(111)-oriented silver with a clean surface, etch step SF6(g) → 3 F (each on 2 Ag) + SF3 (near the surface, with no covalent bond to it), where the SF3 is held as a cation (SF6 breaking its S-F bond), lateral cell area of 1.15 nm² | r2SCAN+rVV10 (remark: a structure isn't fully relaxed) | r(F-S) at the TS, bond broken 1.77 angstrom | lower bound on the imaginary frequency of the transition state 328 cm-1